Crystal; Symmetry; Functional; ΘD (elastic) [K]
Ba2CuAuO4; No. 123; HSE; 254.4
Ti2Rh2SbAs; P-4m2; HSE; 372.8
HfZrO4; No. 65; GGA-PBEsol; 528.6
Zr2CB; No. 51; GGA-PBEsol; 601.6